DFT results

Within PBEsol, MgSbSe2I [C2/m, No. 12] (uniaxial ε_[100] = +1.6%, ε⊥ = 0) (remark: without LO-TO splitting) is found to have a top optical phonon of 273 cm-1. TiHfC [Fmmm, No. 69] was studied in HSE06 (remark: without LO-TO splitting), where its top optical phonon equals 561 cm-1. LuAlTa2O8 [Imm2] was studied in MACE-MPA-0 (machine-learned potential) (remark: without LO-TO splitting), where its top optical phonon equals 823 cm-1. Within PET-OMat-S (machine-learned potential), ordered InP0.125As0.875 [R3m, No. 160] (remark: without LO-TO splitting) is found to have a top optical phonon of 294 cm-1.